Calculated properties

Crystal	Space group	Theory	Result
Sc3Ni6Si2	Im-3m	r2SCAN	average volume per atom 13.6 Å3/atom
CaCu2Si	Cmcm	r2SCAN	E_form -0.29 eV atom⁻¹
W2Mo3Si3	Ibam	r2SCAN	plasma energy ħω_p 3.48 eV; root mean square (RMS) electron velocity on the Fermi surface 3.78 ×10⁵ m/s; ρ_0 × λ 16.2 ×10⁻¹⁶ Ω m²; min. plasma freq. 3.33 eV; ħω_p (max) 3.63 eV; ρ × λ (best axis) 14.8 ×10⁻¹⁶ Ω m²
Nb2RhIr5	Pbam	r2SCAN	reflectivity at 450 nm 66 %; reflectivity at 550 nm 62 %; reflectivity at 633 nm 63 %; reflectivity at 650 nm 62 %